PBEsol predicts that wurtzite ZnSe ((0001)-plane biaxial strain: -1%) has a strain energy Es of 2.213 meV/atom and an average in-plane stress (tensile positive) of -1.363 GPa.

PBE gives trigonal ordered Cd0.25Zn0.75S0.625Se0.375 in P3m1, no. 156 ((11-20)-plane biaxial strain: +0.5%) an average electron effective mass of 0.13 m_e.

LDA gives trigonal Sn4PtTe10 in P-3m1, no. 164 (at 2 GPa) a DOS near EF (about ±0.4 eV) of 0.538 states/eV per atom.

PBE predicts that cubic K2TlScBr6 in Fm-3m, no. 225 (at 2 GPa) has an average electron effective mass of 1.05 m_e.